DFT results

HSE06 hybrid DFT gives the cesium yttrium indium selenide CsY3In2Se6 (P-1) a theoretical direct gap Eg^dir of 2.47 eV.

r²SCANh gives Nb6I13F (Aea2) a theoretical direct gap Eg^dir of 1.12 eV, a bandgap calculated with spin–orbit coupling (SOC) of 1.12 eV and a mass per unit volume of 4.98 g/cm3.

r2SCAN meta-GGA predicts that La2Zn4ThO4S5 (I-4m2) has a theoretical direct gap Eg^dir of 2.57 eV.

HSE06 hybrid DFT predicts that BeSnO3 (R-3c) has a theoretical direct gap Eg^dir of 4.45 eV and a bandgap calculated with spin–orbit coupling (SOC) of 4.45 eV.

HSE06 hybrid DFT predicts that Lu2MgO4 (Fd-3m) has a theoretical direct gap Eg^dir of 5.44 eV.

HSE06 hybrid DFT gives the barium mercury telluride BaHgTe2 (I4/mcm) a theoretical direct gap Eg^dir of 2.00 eV and a bandgap calculated with spin–orbit coupling (SOC) of 1.72 eV.

HSE06 hybrid DFT predicts that Ca2Sc2O5 (Pbam) has a theoretical direct gap Eg^dir of 4.97 eV.

HSE06 hybrid DFT gives the aluminum rhodium oxide Al3RhO6 (R3) a theoretical direct gap Eg^dir of 4.44 eV.

HSE06 hybrid DFT gives Cu2Zn2Ge3I12 (P-1) a theoretical direct gap Eg^dir of 2.65 eV and a bandgap calculated with spin–orbit coupling (SOC) of 2.39 eV.

HSE06 hybrid DFT gives double perovskite LiLa2NbO6 a theoretical direct gap Eg^dir of 5.16 eV and a bandgap calculated with spin–orbit coupling (SOC) of 5.08 eV.

HSE06 hybrid DFT gives CuAl3O6 (Cm) a theoretical direct gap Eg^dir of 2.74 eV.

HSEsol predicts that the copper magnesium aluminum telluride CuMg2AlTe4 (I-4) has a theoretical direct gap Eg^dir of 2.55 eV, a mass per unit volume of 4.52 g/cm3 and a signed distance to the hull of all other phases (positive above) of 16 meV per atom.

HSE06 hybrid DFT gives Ba3Sr3In2Ir2O12 (R32) a theoretical direct gap Eg^dir of 2.70 eV and a bandgap calculated with spin–orbit coupling (SOC) of 2.38 eV.

HSE06 hybrid DFT predicts that KNbN2 (Pbca) has a theoretical direct gap Eg^dir of 3.19 eV.

HSE06 hybrid DFT predicts that Li3Ga4SbTe6 (R3) has a theoretical direct gap Eg^dir of 2.05 eV and a bandgap calculated with spin–orbit coupling (SOC) of 1.75 eV.

HSE06 hybrid DFT gives CsGd2AlTa2O10 (P2_1/c) a theoretical direct gap Eg^dir of 4.96 eV.